Simulation summary

Crystal	Symmetry	Theory	Spectral reflectance R(λ) at 450 nm [%]	Spectral reflectance R(λ) at 550 nm [%]	Spectral reflectance R(λ) at 633 nm [%]	Spectral reflectance R(λ) at 650 nm [%]
MgZr2Ge2	P4/mbm	DFT (r2SCAN)	48	48	49	49
Os2NbLu	P4/mmm	DFT (r2SCAN)	57	56	56	56
InPdBa	P2_13	DFT (r2SCAN)	44	53	56	54
Mo6Ta5Zr	Immm	DFT (r2SCAN)	48	50	53	54
calcium diantimonide	P2_1/m	r2SCAN+rVV10	54	56	57	57
Zn3CuSr2Ge4	P-4m2	DFT (r2SCAN)	51	44	47	49
GaV2Nb	P4/mmm	DFT (r2SCAN)	51	59	57	57
Ga5Zn2Ti5	C2/m	DFT (r2SCAN)	45	50	52	52
B20 SnRh	-	DFT (r2SCAN)	47	54	50	51
ZnIrCoFe	F-43m	DFT (r2SCAN)	58	67	60	60
Ga3CuLa	I-4m2	DFT (r2SCAN)	57	56	53	53
MgCa2N	R-3m	DFT (r2SCAN)	39	51	63	66
Sr2NiSbN	P4/mmm	DFT (r2SCAN)	34	45	46	47
GaIn	C2/m	DFT (r2SCAN)	84	83	81	80
Ga2Mg8Si	C2/m	DFT (r2SCAN)	75	72	70	70
Sc2Sn3	Fdd2	DFT (r2SCAN)	59	58	59	60
PdNiMn6N2	P4/mmm	DFT (r2SCAN)	44	48	49	49
Pt2PdCa6	Immm	DFT (r2SCAN)	45	73	66	66
Au2LaGe3	I4/mmm	DFT (r2SCAN)	57	58	52	51
BaSrPd10	Pmmm	DFT (r2SCAN)	56	56	61	62
Co4ScSi2	P4_2/mnm	DFT (r2SCAN)	56	63	62	61
In3AgCu2La3	P-62m	DFT (r2SCAN)	55	61	59	58
ThRu2	Fd-3m	DFT (r2SCAN)	58	59	60	60
Sr2AgIn5	Cmcm	DFT (r2SCAN)	62	60	62	62